First-principles data

* ordered GeSe0.5Te0.5, freestanding sheet, biaxial strain ε∥ = +0.5%: rev-vdW-DF2 hole effective mass (harmonic mean over directions) 0.140 m_e, strain energy per atom 0.329 meV per atom, average in-plane stress (tensile positive) 0.579 N/m
* C5Si in P3m1, -0.75% biaxial strain parallel to (0001): PBEsol hole effective mass (harmonic mean over directions) 0.532 m_e, strain energy per atom 2.152 meV per atom, average in-plane stress (tensile positive) -6.232 GPa
* PbCdSe2 in P3m1: PBE (remark: doubtful) hole effective mass (harmonic mean over directions) 0.512 m_e
* Ba2SrTi3O9 in P3m1: PBE hole effective mass (harmonic mean over directions) 1.407 m_e
* ordered Hf0.5Zr0.5S2 in P-3m1, -4.5% strain applied along the [1-100] axis: PBEsol hole effective mass (harmonic mean over directions) 0.324 m_e
* ScZnAlO4 in R3m, -0.75% biaxial strain in the (0001) plane: LDA (remark: doubtful) hole effective mass (harmonic mean over directions) 1.721 m_e
* In6P5As in Pm: PBEsol hole effective mass (harmonic mean over directions) 0.081 m_e
* ordered W0.25Mo0.75Te2 in P-6m2, +1% strain applied along the [1-100] axis: r²SCAN+rVV10 (remark: doubtful) hole effective mass (harmonic mean over directions) 1.394 m_e
* K2SeBr6 in Fm-3m, +1% uniaxial strain along [111]: PBE (remark: doubtful) hole effective mass (harmonic mean over directions) 1.167 m_e
* rhombohedral barium titanate, +2.4% biaxial strain parallel to (0001): LDA hole effective mass (harmonic mean over directions) 1.268 m_e, strain energy per atom 14.43 meV per atom, average in-plane stress (tensile positive) 7.698 GPa
* Ge3SO6 in Cmcm, pressure: 2 GPa: LDA (remark: doubtful) hole effective mass (harmonic mean over directions) 2.302 m_e
* InSc2BN4 in I-4m2: PBE hole effective mass (harmonic mean over directions) 0.518 m_e
* Ge5Si in Imm2, +0.75% biaxial strain parallel to (001): r²SCAN hole effective mass (harmonic mean over directions) 0.090 m_e, strain energy per atom 1.139 meV per atom, average in-plane stress (tensile positive) 1.080 GPa
* Li2TaNbO6 in P4/m: PBE hole effective mass (harmonic mean over directions) 1.792 m_e
* cesium strontium bromide in Cm: WC (remark: doubtful) hole effective mass (harmonic mean over directions) 1.689 m_e
* Mg2ScAl3O8 in R-3m: PBEsol (remark: doubtful) hole effective mass (harmonic mean over directions) 1.808 m_e
* BiSbTe3, freestanding sheet: rSCAN hole effective mass (harmonic mean over directions) 0.245 m_e
* Zn2HfSiO6 in R3: MS2 hole effective mass (harmonic mean over directions) 1.264 m_e
* CdMg2ZnS3Se in Cm, -2.4% biaxial strain parallel to (001): GLLB-SC hole effective mass (harmonic mean over directions) 0.578 m_e
* indium oxide in C2/m, -1% biaxial strain parallel to (100): r²SCAN+D4 (remark: doubtful) hole effective mass (harmonic mean over directions) 3.313 m_e
* Ba3SnTi2O9 in P4/mmm, pressure: 4 GPa: AM05 (remark: doubtful) hole effective mass (harmonic mean over directions) 1.141 m_e
* Mo2SSe2Te in P2_1/m: r²SCAN+D3(BJ) hole effective mass (harmonic mean over directions) 1.113 m_e
* ordered MoS0.5Se1.5, freestanding sheet, biaxial strain ε∥ = -1.5%: rSCAN hole effective mass (harmonic mean over directions) 0.642 m_e, strain energy per atom 7.262 meV per atom, average in-plane stress (tensile positive) -2.422 N/m
* NaLiAl2Se4 in C222_1: optB88-vdW hole effective mass (harmonic mean over directions) 0.881 m_e